Simulation summary

amorphous indium gallium oxide with an atomic In:Ga ratio of 1:1, O atom (bonded to 3 In at 2.06 to 2.14 Å), quenched structure 8, no defects / DFT-r2SCAN (remark: such values missed their lab check; a learned potential made the glass) / quadrupole coupling C_Q of ¹⁷O 6.02 MHz / field-gradient asymmetry η 0.42
amorphous indium gallium oxide with an atomic In:Ga ratio of 1:5, O atom (bonded to 1 In and 2 Ga; 3.80 Å from the defect) at an O vacancy (charge +2; the missing O was bonded to 1 In and 2 Ga; nearest metals Ga at 2.2 Å, In at 2.3 Å, Ga at 2.7 Å, Ga at 2.9 Å and Ga at 3.3 Å) / DFT-r2SCAN (remark: such values missed their lab check; a learned potential made the glass) / quadrupole coupling C_Q of ¹⁷O 6.38 MHz / field-gradient asymmetry η 0.31
amorphous gallium zinc oxide with an atomic Ga:Zn ratio of 2:1, O atom (bonded to 2 Ga and 1 Zn; to 2 Ga and 2 Zn without the defect; 2.94 Å from the defect) at an O vacancy (charge +2; the missing O was bonded to 3 Ga; nearest metals Ga at 2.5 Å, Ga at 3.3 Å, Zn at 3.3 Å, Zn at 3.4 Å and Ga at 3.5 Å) / DFT-r2SCAN (remark: such values missed their lab check; a learned potential made the glass; includes a lasting rearrangement of the glass) / quadrupole coupling C_Q of ¹⁷O 4.12 MHz / field-gradient asymmetry η 0.70
InGaZnO4 (amorphous, quench rate = 3 K/ps), O atom (bonded to 3 In and 1 Zn; 3.06 Å from the defect) at interstitial H (charge +1; as a hydroxyl; nearest metals Ga at 2.5 Å, In at 2.7 Å, Ga at 2.9 Å, In at 3.1 Å and Zn at 3.1 Å) / DFT-r2SCAN (remark: such values missed their lab check; a learned potential made the glass) / quadrupole coupling C_Q of ¹⁷O -2.29 MHz / field-gradient asymmetry η 0.35
amorphous gallium zinc oxide with an atomic Ga:Zn ratio of 5:1, O atom (bonded to 2 Ga at 1.77 to 1.80 Å), quenched structure 7, no defects / HSE06 on r2SCAN geometries (remark: such values missed their lab check; a learned potential made the glass) / quadrupole coupling C_Q of ¹⁷O -5.03 MHz
amorphous indium zinc oxide with an atomic In:Zn ratio of 5:1, O atom (bonded to 3 In; 2.88 Å from the defect) at an O vacancy holding two H (charge 0; as two H on metals; the missing O was bonded to 3 In; nearest metals In at 1.8 Å, In at 2.3 Å, In at 2.4 Å, In at 3.1 Å and In at 3.3 Å) / HSE06 on r2SCAN geometries (remark: such values missed their lab check; a learned potential made the glass) / quadrupole coupling C_Q of ¹⁷O 5.81 MHz
amorphous In-Ga-Zn oxide (In:Ga:Zn = 10:1:1), O atom (bonded to 4 In at 2.09 to 2.33 Å), defect-free, quenched sample 5 / HSE06 on r2SCAN geometries (remark: such values missed their lab check; a learned potential made the glass) / quadrupole coupling C_Q of ¹⁷O -2.40 MHz
amorphous In-Ga-Zn oxide (In:Ga:Zn = 2:1:3), O atom (bonded to 3 In and 1 Zn; 3.72 Å from the defect) at interstitial H (charge -1; as a hydroxyl; nearest metals Zn at 2.3 Å, Zn at 2.4 Å, Zn at 2.5 Å, Zn at 2.6 Å and In at 2.8 Å) / HSE06 on r2SCAN geometries (remark: such values missed their lab check; a learned potential made the glass; metals trap two of the electrons, and in HSE06 such forms are almost never as stable as charge +1; includes a lasting rearrangement of the glass) / quadrupole coupling C_Q of ¹⁷O -2.86 MHz
amorphous 2:3:1 indium-gallium-zinc oxide, O atom (bonded to 3 In and 1 Ga; 2.71 Å from the defect) at interstitial H (charge -1; as H on metal; nearest metals Ga at 1.6 Å, In at 2.0 Å, Zn at 3.0 Å, Ga at 3.1 Å and In at 3.5 Å) / DFT-r2SCAN (remark: such values missed their lab check; a learned potential made the glass; usually not the lowest form at this charge; includes a lasting rearrangement of the glass) / quadrupole coupling C_Q of ¹⁷O -2.63 MHz / field-gradient asymmetry η 0.81
amorphous In-Zn oxide (In:Zn = 2:1), O atom (bonded to 3 In and 1 Zn at 2.05 to 2.36 Å), defect-free, quenched sample 5 / HSE06 on r2SCAN geometries (remark: such values missed their lab check; a learned potential made the glass) / quadrupole coupling C_Q of ¹⁷O -2.32 MHz
amorphous gallium zinc oxide with an atomic Ga:Zn ratio of 1:5, O atom (neighbours Ga at 1.80 Å (which has 3 O), Ga at 1.86 Å (4 O), Zn at 1.99 Å (4 O); 2.76 Å from the defect) at an O vacancy (charge +2; the missing O was bonded to 2 Ga and 1 Zn; nearest metals Ga at 2.1 Å, Zn at 2.6 Å, Zn at 3.0 Å, Ga at 3.3 Å and Zn at 3.4 Å) / LAK on r2SCAN geometries (remark: such values missed their lab check; a learned potential made the glass) / quadrupole coupling C_Q of ¹⁷O 4.91 MHz / field-gradient asymmetry η 0.55
amorphous indium zinc oxide with an atomic In:Zn ratio of 1:2, O atom (bonded to 3 In and 1 Zn; 3.49 Å from the defect) at an O vacancy holding one H (charge +1; as H on metal; the missing O was bonded to 2 In and 2 Zn; nearest metals Zn at 2.0 Å, In at 2.1 Å, Zn at 2.1 Å, In at 2.5 Å and Zn at 2.9 Å) / LAK on r2SCAN geometries (remark: such values missed their lab check; a learned potential made the glass; the sign means little, as η is near 1) / quadrupole coupling C_Q of ¹⁷O -2.39 MHz
amorphous In-Zn oxide (In:Zn = 1:3), O atom (bonded to 2 In and 2 Zn; 3.81 Å from the defect) at interstitial H (charge +1; as a hydroxyl; nearest metals Zn at 2.4 Å, Zn at 2.4 Å, Zn at 2.6 Å, In at 2.6 Å and In at 2.9 Å) / HSE06 on r2SCAN geometries (remark: such values missed their lab check; a learned potential made the glass; the sign means little, as η is near 1) / quadrupole coupling C_Q of ¹⁷O 1.97 MHz
amorphous 1:4:1 indium-gallium-zinc oxide, O atom (bonded to 1 In and 2 Ga at 1.85 to 2.27 Å), quenched structure 3, no defects / HSE06 on r2SCAN geometries (remark: such values missed their lab check; a learned potential made the glass; the sign means little, as η is near 1) / quadrupole coupling C_Q of ¹⁷O -6.37 MHz
amorphous indium gallium oxide with an atomic In:Ga ratio of 3:1, O atom (bonded to 4 In; 3.28 Å from the defect) at an O vacancy holding one H (charge +1; as H on metal; the missing O was bonded to 3 In and 1 Ga; nearest metals In at 2.0 Å, In at 2.1 Å, Ga at 2.1 Å, In at 2.7 Å and Ga at 3.7 Å) / DFT-r2SCAN (remark: such values missed their lab check; a learned potential made the glass) / quadrupole coupling C_Q of ¹⁷O -3.31 MHz / field-gradient asymmetry η 0.57
amorphous gallium zinc oxide with an atomic Ga:Zn ratio of 1:1, O atom (bonded to 2 Ga and 1 Zn; 3.08 Å from the defect) at interstitial H (charge -1; as H on metal; nearest metals Zn at 1.7 Å, Zn at 1.7 Å, Zn at 3.2 Å, Ga at 3.3 Å and Ga at 3.3 Å) / HSE06 on r2SCAN geometries (remark: such values missed their lab check; a learned potential made the glass; usually not the lowest form at this charge) / quadrupole coupling C_Q of ¹⁷O -5.01 MHz
amorphous indium gallium oxide with an atomic In:Ga ratio of 1:2, O atom (bonded to 1 In and 2 Ga at 1.85 to 2.10 Å) (the higher in coupling of 2 such), quenched structure 7, no defects / DFT-r2SCAN (remark: such values missed their lab check; a learned potential made the glass) / quadrupole coupling C_Q of ¹⁷O 5.20 MHz / field-gradient asymmetry η 0.42
glassy Ga2O3, O atom (bonded to 3 Ga; 3.59 Å from the defect) (the higher in coupling of 2 such) at interstitial H (charge -1; as a hydroxyl; nearest metals Ga at 2.4 Å, Ga at 2.5 Å, Ga at 2.7 Å, Ga at 2.9 Å and Ga at 3.2 Å) / LAK on r2SCAN geometries (remark: such values missed their lab check; a learned potential made the glass; metals trap two of the electrons; includes a lasting rearrangement of the glass) / quadrupole coupling C_Q of ¹⁷O 3.18 MHz
amorphous In-Ga-Zn oxide (In:Ga:Zn = 5:1:6), O atom (bonded to 1 In, 1 Ga and 2 Zn at 1.82 to 2.29 Å), defect-free, quenched sample 5 / DFT-r2SCAN (remark: such values missed their lab check; a learned potential made the glass) / quadrupole coupling C_Q of ¹⁷O -2.91 MHz / field-gradient asymmetry η 0.08
glassy In2O3, O atom (bonded to 4 In; 3.07 Å from the defect) at interstitial H (charge -1; as H on metal; nearest metals In at 2.0 Å, In at 2.1 Å, In at 2.4 Å, In at 2.8 Å and In at 3.3 Å) / DFT-r2SCAN (remark: such values missed their lab check; a learned potential made the glass; usually not the lowest form at this charge) / quadrupole coupling C_Q of ¹⁷O -1.86 MHz / field-gradient asymmetry η 0.26
amorphous 1:2:1 indium-gallium-zinc oxide, O atom (bonded to 2 Ga and 1 Zn at 1.83 to 1.92 Å), quenched structure 5, no defects / DFT-r2SCAN (remark: such values missed their lab check; a learned potential made the glass) / quadrupole coupling C_Q of ¹⁷O -4.20 MHz / field-gradient asymmetry η 0.83
amorphous 1:1:2 indium-gallium-zinc oxide, O atom (bonded to 2 In and 2 Zn; 2.72 Å from the defect) at an O vacancy (charge 0; the missing O was bonded to 2 In and 1 Ga; nearest metals Ga at 1.5 Å, In at 1.7 Å, In at 2.2 Å, Ga at 3.3 Å and Ga at 3.5 Å) / HSE06 on r2SCAN geometries (remark: such values missed their lab check; a learned potential made the glass) / quadrupole coupling C_Q of ¹⁷O -3.97 MHz
amorphous 2:1:1 indium-gallium-zinc oxide, O atom (bonded to 3 In; 3.67 Å from the defect) at two interstitial H from a split H2 (charge 0; as one H on metal and a hydroxyl; the metals nearest to either H are In at 1.7 Å, Zn at 2.5 Å, Ga at 2.6 Å, In at 2.6 Å and Ga at 3.0 Å) / HSE06 on r2SCAN geometries (remark: such values missed their lab check; a learned potential made the glass; the structure isn't a minimum in HSE06) / quadrupole coupling C_Q of ¹⁷O 5.98 MHz
amorphous 2:1:2 indium-gallium-zinc oxide, O atom (bonded to 1 In and 3 Zn; 3.85 Å from the defect) at interstitial H (charge -1; as a hydroxyl; nearest metals Zn at 2.5 Å, In at 2.8 Å, In at 3.0 Å, In at 3.1 Å and Zn at 3.2 Å) / LAK on r2SCAN geometries (remark: such values missed their lab check; a learned potential made the glass; metals trap two of the electrons, and in HSE06 such forms are almost never as stable as charge +1) / quadrupole coupling C_Q of ¹⁷O 2.99 MHz